Computed values

CsAu₂I₃ (space group No. 63) was studied in r²SCAN+rVV10, where its ρ equals 6.60 g/cm^3, its E_hull (compound itself excluded from the hull) equals 148 meV/atom and its atomization energy per atom equals 2.66 eV/atom.

Cs₂Co₂O₅ (space group No. 155) was studied in r²SCAN+U+rVV10, where its volume equals 22 A^3/atom.

Within DFT-HSE06, Sr₆Lu₁₇AgO₃₂ (space group No. 6) is found to have a calculated VBM–CBM gap of 4.9 eV.

Within r²SCAN+rVV10, Ta9S (space group P4/nmm) is found to have a volume of 18 A^3/atom.

HeSiO2 (space group P-4m2) was studied in PBE0, where its net magnetic moment μ equals 0.0 μB per atom.

U₂Os₂Ir (space group No. 63) was studied in DFT-r2SCAN, where its largest atom-resolved magnetic moment equals 0.96 μB, its net magnetization equals 0.01 T, its unsigned degree of spin polarisation at E_F equals 36 % and its energy of the lowest non-ferromagnetic order relative to the ferromagnetic state equals -34 meV per magnetic atom.

Within r²SCAN+rVV10, ordered K₀.₅Na₁.₅P₃ (space group No. 42) is found to have a ρ of 2.11 g/cm^3, an E_hull (compound itself excluded from the hull) of 41 meV/atom and an atomization energy per atom of 3.00 eV/atom.

Ba2Ce2Mg2N5 (space group P-3m1) was studied in DFT-PBEsol, where its ρ equals 6.19 g/cm^3 and its electronic density of states at the Fermi level N(E_F) equals 0.62 per eV per atom.

Rb2NaIrH6 (space group Fm-3m) was studied in r²SCAN+rVV10, where its ρ equals 4.66 g/cm^3, its E_hull (compound itself excluded from the hull) equals 23 meV/atom and its atomization energy per atom equals 2.87 eV/atom.

ordered K₀.₅NaLi₀.₅BeF₄ (space group No. 147) was studied in DFT-r2SCAN, where its ρ equals 2.79 g/cm^3 and its atomization energy per atom equals 4.67 eV/atom.

Within DFT-r2SCAN, SrHg(SeO₃)₂ (space group No. 14) is found to have a calculated VBM–CBM gap of 3.7 eV.

lanthanum dititanate (La₂Ti₂O₇) (space group No. 139) was studied in r²SCAN+U, where its net magnetic moment μ equals 0.0 μB per atom.